According to r2SCAN+rVV10, As₀.₀₅Se₀.₅₁S₀.₄₄ glass (remark: a learned potential made the glass) has a mass density ρm of 3.309 g cm⁻³, an elastic modulus of 10.6 GPa, a mean coordination number (MCN) of 2.05, a bond length averaged over all bonds of 2.240 Å and a formation energy per atom (E_form) of 0.0877 eV atom⁻¹.

According to r²SCAN, Fe–Co–P glass (60 at.% Fe, 20 at.% Co and 20 at.% P) (remark: a learned potential made the glass) has a mass density ρm of 7.387 g cm⁻³, a mean coordination number (MCN) of 12.3, a bond length averaged over all bonds of 2.543 Å and a formation energy per atom (E_form) of -0.132 eV atom⁻¹.

According to r2SCAN+rVV10, Al₀.₆₆B₀.₁₉Zr₀.₁₅O₁.₅₇₅ glass (remark: a learned potential made the glass) has a mass density ρm of 3.492 g cm⁻³, an elastic modulus of 142 GPa, a mean cationic coordination number ⟨CN⟩ of 4.65, a bond length averaged over all bonds of 1.824 Å and a formation energy per atom (E_form) of -3.17 eV atom⁻¹.

At the r2SCAN+rVV10 level, Zr₀.₆Nb₀.₃₁Hf₀.₀₉O₂.₁₅₅ glass (remark: a learned potential made the glass) shows a mass density ρm of 5.617 g cm⁻³, an elastic modulus of 120 GPa, a mean cationic coordination number ⟨CN⟩ of 6.34, a bond length averaged over all bonds of 2.084 Å and a formation energy per atom (E_form) of -3.40 eV atom⁻¹.

According to r2SCAN+rVV10, Ta₀.₅Ti₀.₃₅Bi₀.₁₅O₂.₁₇₅ glass (remark: a learned potential made the glass) has a mass density ρm of 6.777 g cm⁻³, an elastic modulus of 94.1 GPa, a mean cationic coordination number ⟨CN⟩ of 5.72, a bond length averaged over all bonds of 2.009 Å and a formation energy per atom (E_form) of -2.93 eV atom⁻¹.

At the r2SCAN+rVV10 level, amorphous Nb62La38 oxide (remark: a learned potential made the glass) shows a mass density ρm of 5.317 g cm⁻³, an elastic modulus of 77.9 GPa, a mean cationic coordination number ⟨CN⟩ of 6.42, a bond length averaged over all bonds of 2.218 Å and a formation energy per atom (E_form) of -3.23 eV atom⁻¹.

According to r2SCAN+rVV10, Ti₀.₆₂Pb₀.₃₈O₁.₆₂ glass (remark: a learned potential made the glass) has a mass density ρm of 5.906 g cm⁻³, an elastic modulus of 63.3 GPa, a mean cationic coordination number ⟨CN⟩ of 5.53, a bond length averaged over all bonds of 2.164 Å and a formation energy per atom (E_form) of -2.73 eV atom⁻¹.

According to r2SCAN+rVV10, Zn₀.₅₅Ga₀.₂₅W₀.₂O₁.₅₂₅ glass (remark: a learned potential made the glass) has a mass density ρm of 5.787 g cm⁻³, an elastic modulus of 69.0 GPa, a mean cationic coordination number ⟨CN⟩ of 4.47, a bond length averaged over all bonds of 1.926 Å and a formation energy per atom (E_form) of -1.89 eV atom⁻¹.